DFT results

Ba$_{2}$CdPuS$_{5}$ [Cmc2$_{1}$] by HSE06 -> calculated minimum direct band gap 1.58 eV
MgCoF$_{6}$ [R$\bar{3}$] by HSE06 -> calculated minimum direct band gap 3.71 eV
Ag$_{3}$Fe$_{2}$Br$_{8}$ [C2/m] by HSE06 -> calculated minimum direct band gap 1.31 eV
C$_{12}$H$_{20}$Cl$_{2}$N$_{2}$OPt [P$\bar{1}$] by r²SCAN+rVV10 -> calculated minimum direct band gap 3.13 eV, calculated E$_{gap}$ with SO coupling 2.92 eV
Li$_{8}$Sb$_{2}$S [Immm] by HSE06 -> calculated minimum direct band gap 1.19 eV, calculated E$_{gap}$ with SO coupling 1.10 eV, calculated spin-orbit-corrected direct band-gap energy 1.15 eV
Na$_{2}$HfBr$_{6}$ [P$\bar{3}$1m] by HSE06 -> calculated minimum direct band gap 4.45 eV, calculated E$_{gap}$ with SO coupling 4.24 eV, calculated spin-orbit-corrected direct band-gap energy 4.29 eV
cubic AgCl6Cs2Tl by HSE06 -> calculated minimum direct band gap 0.67 eV, calculated E$_{gap}$ with SO coupling 0.66 eV, calculated spin-orbit-corrected direct band-gap energy 0.66 eV; vs lab value: band gap 1.96 eV (double perovskite, direct, parity-forbidden transition)
TlWH2Cl8 [P-1] by r²SCAN+U+rVV10 -> calculated minimum direct band gap 1.39 eV, calculated E$_{gap}$ with SO coupling 1.14 eV
KCu$_{2}$P$_{2}$S$_{6}$ [C2/m] by r²SCAN+rVV10 -> calculated minimum direct band gap 0.12 eV
C$_{16}$H$_{12}$Cl$_{2}$O$_{3}$ [Cc] by HSE06 -> calculated minimum direct band gap 4.08 eV, calculated E$_{gap}$ with SO coupling 4.06 eV
Tl$_{3}$MnBr$_{5}$ [I4/mcm] by HSE06 -> calculated minimum direct band gap 3.57 eV, calculated E$_{gap}$ with SO coupling 3.23 eV
C17H10N4O5 [C2/c] by HSE06 -> calculated minimum direct band gap 2.88 eV, calculated E$_{gap}$ with SO coupling 2.86 eV
RaGdCuO2(BO3) [P4bm] by HSE06 -> calculated minimum direct band gap 3.55 eV, calculated E$_{gap}$ with SO coupling 2.79 eV
Rb$_{2}$Zr$_{6}$O$_{13}$ [C2/m] by HSE06 -> calculated minimum direct band gap 6.07 eV, calculated E$_{gap}$ with SO coupling 6.05 eV
GdTbAg$_{2}$Te$_{4}$ [Cmm2] by HSE06 (remark: 4f levels left out) -> calculated minimum direct band gap 1.50 eV, calculated E$_{gap}$ with SO coupling 1.43 eV
Tl$_{2}$MoI$_{2}$Cl$_{4}$ [C2/m] by HSE06 -> calculated minimum direct band gap 1.14 eV
RbBaPO4 [Pnma] by HSE06 -> calculated minimum direct band gap 6.97 eV, calculated E$_{gap}$ with SO coupling 6.98 eV
stringhamite (CaCuSiO$_{4}$·H$_{2}$O) by HSE06 -> calculated minimum direct band gap 4.20 eV
Ba$_{3}$In$_{2}$Sb$_{4}$ [C2/c] by r²SCAN+rVV10 -> calculated minimum direct band gap 0.79 eV, calculated E$_{gap}$ with SO coupling 0.57 eV
Tb(OH)2Br [P21/m] by HSE06 (remark: 4f levels left out) -> calculated minimum direct band gap 5.21 eV
anhydrite III (CaSO$_{4}$) [P6$_{4}$22] by GW (G0W0 from r²SCAN) -> calculated minimum direct band gap 9.39 eV, Z$_{VBM}$ 0.81, renormalisation factor Z at the conduction-band minimum 0.89
KCaBiCl$_{6}$ [P$\bar{3}$1c] by HSE06 -> calculated minimum direct band gap 5.30 eV, calculated E$_{gap}$ with SO coupling 4.04 eV, calculated spin-orbit-corrected direct band-gap energy 4.06 eV
KMnFeCl$_{6}$ [P312] by r²SCAN+U+rVV10 -> calculated minimum direct band gap 1.62 eV
SrRh$_{2}$F$_{11}$ [I4/mcm] by HSE06 -> calculated minimum direct band gap 0.54 eV